{"formula": "InGaZnO4 quenched into the amorphous state at 270 K ps⁻¹", "case": "interstitial H (charge 0; as H on metal; nearest metals Zn at 1.7 Å, Zn at 1.9 Å, In at 2.7 Å, Ga at 2.9 Å and Ga at 3.1 Å)", "xc": "HSE06 on r2SCAN geometries", "remark": "not checked against measurements; a learned potential made the glass; the structure isn't a minimum in HSE06; this form is never the stable one in HSE06", "second-moment width √M2 of the full In, Ga and H ESR hyperfine envelope [mT]": 15.8, "square root of the second central moment of the full EPR spectrum due to In, Ga and H hyperfine interactions without the nucleus contributing most [mT]": 7.6, "spin participation ratio (as a fraction of a cell of about 170 atoms)": 0.051}